Crystal & Case & Method & Remark & Quadrupole coupling C_Q of ⁷¹Ga [MHz] \\
\hline
reduced-density amorphous InGaZnO₄ (ρ = 5.53 g cm⁻³) & Ga atom (bonded to 4 O; 2.74 Å from the defect) at interstitial H (charge -1; as a hydroxyl; nearest metals Ga at 2.6 Å, Ga at 2.7 Å, Zn at 2.8 Å, In at 2.9 Å and In at 3.0 Å) & HSE06 on r2SCAN geometries & such values missed their lab check; a learned potential made the glass; metals trap two of the electrons, and in HSE06 such forms are almost never as stable as charge +1; includes a lasting rearrangement of the glass & 15.5 \\